DFT results

formula & case & theory & remark & result \\
\hline
reaction HI* → H* + I* on Al/Cu-terminated θ-CuAl2(101) & - & r2SCAN+rVV10//rev-vdW-DF2 & the same calculation in rev-vdW-DF2 missed its lab check; the saddle is mainly another motion than the bond's breaking & E_a from the adsorbed reactant 0.04 eV; transition-state energy relative to the gas-phase reactant -0.25 eV \\
reaction Mo((CH3)3CN)2(N(CH3)2)2* → Mo((CH3)3CN)2(N(CH3)2)* + N(CH3)2* on Si-terminated tetragonal MoSi2(112) precovered with 4.8 H per nm² & 1.65 nm² surface supercell & rev-vdW-DF2 & this method missed its lab check on clean surfaces' barriers & E_a from the adsorbed reactant 0.32 eV; transition-state energy relative to the gas-phase reactant -2.54 eV; change in apparent activation energy relative to the clean surface, both measured from the gas phase 0.24 eV \\
elementary reaction Hhfac* → hfac* + H* at the (100) face of iridium & Hhfac: hexafluoroacetylacetone (enol), hfac: hexafluoroacetylacetonate & optB88-vdW//rev-vdW-DF2 & the same calculation in rev-vdW-DF2 missed its lab check & E_a from the adsorbed reactant 0.87 eV; transition-state energy relative to the gas-phase reactant -1.55 eV \\
H-transfer step from adsorbed NH2N to the Rh(100) surface, NH2N* → NHN* + H* & - & rev-vdW-DF2 & this method missed its lab check & E_a from the adsorbed reactant 0.72 eV \\
decomposition of surface-bound MoO2Cl2 to surface-bound MoOCl2 and O on Mo(110) with 7.1 coadsorbed CO per nm² & 1.12 nm² surface supercell & RPBE//rev-vdW-DF2 & it may split as it lands; the top lies below the separated reactants or products & E_a from the adsorbed reactant -0.02 eV \\
the reaction SiH2N(CH3)2* → N(CH3)2* + SiH2* on Co/Si-terminated CoSi2(110) & - & rev-vdW-DF2 & this method missed its lab check; the saddle has no imaginary mode on a rigid slab; the barrier may be too low, as DFT didn't follow the whole path & E_a from the adsorbed reactant 0.72 eV \\
reaction HfCp2(NH)Cl* → HfCp2Cl* + NH* on Hf/N-terminated HfN(100) & - & RPBE//rev-vdW-DF2 & a lower path, on which other bonds change too, may exist; the barrier may be too low, as DFT didn't follow the whole path; the barrier may be far too high, as the path may not begin at the reactant's lowest pose & E_a from the adsorbed reactant 1.65 eV \\
the reaction Al(iPr-amd)I* → AlI* + iPr-amd* on Al-terminated NiAl(100) & iPr-amd: N,N'-diisopropylacetamidinate & RPBE//rev-vdW-DF2 & DFT didn't follow the whole path & E_a from the adsorbed reactant 0.84 eV \\
reaction Ru(tmm)(CO)3* → Ru(CO)3* + tmm* on Al-terminated RuAl(100) precovered with 3.1 CH3CH(CH2)CH3 per nm² & 1.61 nm² cell, tmm: trimethylenemethane & RPBE//rev-vdW-DF2 & only an estimate, as no saddle converged; the reactant is unbound in this method, so this means little & E_a from the adsorbed reactant 3.07 eV \\
CCHCHCHCCHCHC(a) → CHCHCCHCHC(a) + CHC(a) on the platinum (111) surface & - & optB88-vdW//rev-vdW-DF2 & the same calculation in rev-vdW-DF2 missed its lab check & E_a from the adsorbed reactant 1.21 eV \\
reaction NiCp2* → Ni(cyclo[CCHCHCHCH])(Cp)* + H* on Ni/Si-terminated NiSi(111) precovered with 5.2 Cl per nm² & 1.54 nm² surface supercell & rev-vdW-DF2 & this method missed its lab check on clean surfaces' barriers; the layer rearranges into a higher form than its reference, and a lower one may exist; the search may have missed a lower arrangement of the layer & E_a from the adsorbed reactant 1.12 eV; change in apparent activation energy relative to the clean surface, both measured from the gas phase 0.82 eV \\
reaction Ru(acac)2(CO)2* → Ru(acac)2(CO)* + CO* on Ru(10-15) precovered with 5.9 Al per nm² & 1.69 nm² cell, acac: acetylacetonate & rev-vdW-DF2 & this method missed its lab check on clean surfaces' barriers & E_a from the adsorbed reactant 1.04 eV; transition-state energy relative to the gas-phase reactant -3.50 eV \\